| crystal | space group | system | theory | remark | result |
|---|---|---|---|---|---|
| Ge(111), with one H on each top Ge atom | - | band of the antisymmetric Mo-O stretch of O bonded to Mo (one mode per cell) at the reacting site after the step Ge-H* + MoO2Cl2 → Ge-MoO2Cl* + HCl, 1.2 nm² cell | rev-vdW-DF2 | not checked against measurements; the product may have lower forms | infrared intensity (per cell, field normal to the surface) 0.0 km/mol |
| O-deficient site (V_O) with added H close to the a-Al₂O₃/a-SiO₂ interface | - | in the amorphous Al₂O₃, 5.2 Å away from interface 1 | HISS | one site in one model; a metastable level in HSE06; the glass itself may hold the carrier; the same calculation in HSE06 missed its lab check | transition level above valence band of amorphous Al2O3 (0/-1) 5.54 eV |
| HF adsorbed on Rh(111) precovered with 11.9 F per nm² | - | 1.01 nm² cell | r²SCAN+rVV10//rev-vdW-DF2 | the same calculation in rev-vdW-DF2 missed its lab check on clean surfaces; an adsorbed state may be short-lived; the slab's lower magnetic state isn't used | adsorption energy (negative if bound) -0.82 eV |
| amorphous oxide of In and Zn in the atomic ratio 5:1 | - | O atom (bonded to 4 In; to 3 In without the defect; 2.71 Å from the defect) at an O vacancy holding one H (charge +1; as H on metal; the missing O was bonded to 4 In; nearest metals In at 2.0 Å, In at 2.4 Å, In at 2.4 Å, In at 2.9 Å and In at 3.4 Å) | r²SCAN | such values missed their lab check; a learned potential made the glass | quadrupole coupling C_Q of ¹⁷O 2.53 MHz; field-gradient asymmetry η 0.71 |
| bare amorphous InGaZnO₄ | - | recoil ejection of O from the surface, single trajectory, O bonded to 2 Ga atoms of the slab and 0.38 Å lower than the highest atom, given 7.416 eV of kinetic energy along the outward normal, 1.16 nm² supercell, T = 0 K | r²SCAN molecular dynamics | a learned potential made the glass | kinetic energy of the O along the normal (at 5.94 fs) 5.61 eV; kinetic energy of the O along the normal (at 13.4 fs) 2.82 eV; kinetic energy of the O along the normal (at 23.64 fs) 1.74 eV; kinetic energy of the O along the normal (at 33.7 fs) 1.27 eV; kinetic energy of the O along the normal (at 49.91 fs) 0.90 eV; kinetic energy of the O along the normal (at 65.3 fs) 0.76 eV |
| MoP(PF3)4 adsorbed on Mo/N-terminated β-Mo2N(001) | - | - | rev-vdW-DF2 | a pose with a barely broken bond is lower; some starts fell apart, so it may be short-lived | shortest bond from adsorbate Mo to surface N 2.36 Å; shortest bond from adsorbate Mo to surface Mo 2.95 Å; shortest bond from adsorbate F to surface Mo 2.40 Å; shortest bond from adsorbate P to surface Mo 2.49 Å; longest Mo-P bond length within the adsorbate 2.72 Å; longest F-P bond length within the adsorbate 1.67 Å |
| β-Si₃N₄(0001) surface with 6.0 NH₂ and 6.0 NH groups per nm² | - | C atom (in a molecule with no bond to the surface; bonded to 4 C) of intact adsorbed dicobalt hexacarbonyl tert-butylacetylene, surface coverage 0.67 nm⁻² | r²SCAN+rVV10 | - | shortest bond length C-C 1.50 Å; longest bond length C-C 1.54 Å; height above the adsorbate-free surface's top heavy atom 3.8 Å |
| fluorinated (110) face of rutile-phase SnO₂ carrying 9.3 fluorine atoms per square nanometer | - | top Sn atom (originally bonded to 5 O and 1 F) carrying 1 I (the surface has 1 F fewer), surface unit cell of 1.29 nm² | r²SCAN+rVV10 | sensitive to the slab's thickness | Bader charge of the Sn atom 2.31 e; outward displacement of the Sn atom 0.09 Å; length of the Sn atom's shortest bond to the surface 2.11 Å; number of the Sn atom's remaining bonds to the surface 5 |
| Ni3Si | Pm-3m | Na on Si's site, rich limits set by the pure elements or spontaneous vacancies, ignoring other compounds | PBEsol on r²SCAN geometries | not checked against measurements | solution energy (Ni-rich, Na from bulk Na) 2.34 eV; solution energy (Si-rich, Na from bulk Na) 4.46 eV |
| O₃ adsorption complex on clean Cu(110) | - | coverage 0.93 × 10¹⁴ cm⁻², molecular state | r²SCAN+rVV10 | at best metastable, as a reacted form is lower in r2SCAN+rVV10 | net Bader charge on the adsorbate -1.20 e; work function change on adsorption 0.46 eV |
| ZnO (P63mc) with Tl on 6.25% of the Zn sites (2.6×10²¹ cm⁻³) | - | periodic array of neutral dopants, at the undoped r2SCAN lattice, no spin-orbit coupling | r²SCAN | the same calculation in HSE06 missed its lab check | optical effective mass along c (undoped host with as many electrons in rigid bands) 0.570 m_e; optical effective mass perpendicular to c (undoped host with as many electrons in rigid bands) 0.592 m_e |
| CoI₂* on Co/Si-terminated CoSi₂(110) | - | - | detailed balance with unit sticking on rev-vdW-DF2 | this method missed its lab check on binding energies | log10 of the desorption rate constant in s⁻¹ (200 °C) -24.7; log10 of the desorption rate constant in s⁻¹ (300 °C) -17.3; log10 of the desorption rate constant in s⁻¹ (400 °C) -12.2 |